Calculated properties

According to CCSD(T)//ωB97X-D3(BJ), gaseous SnCl2(PMe3) (name: dichloro(trimethylphosphine)tin) (remark: not checked against measurements) has a vertical IP of 8.47 eV, an AIE of 8.01 eV, an electron affinity E(optimized neutral) − E(optimized anion) of 0.76 eV and a vertical detachment energy (VDE) of the anion of 2.10 eV.

At the PBE0-D3(BJ)/SMD//B3LYP-D4 level, aqueous H₂O₂/F⁻ oxidation of the Ge-Si bond in a GeH₃-SiH₃ cluster representing SiGe (stepwise oxidation mechanism, with 3 additional explicit waters, etchant as a preformed complex at 1 M) (remark: this method missed its lab check) shows a Gibbs energy ΔG of the post-reactive complex relative to the reactants at infinite separation (25 °C) of -379.8 kJ mol⁻¹.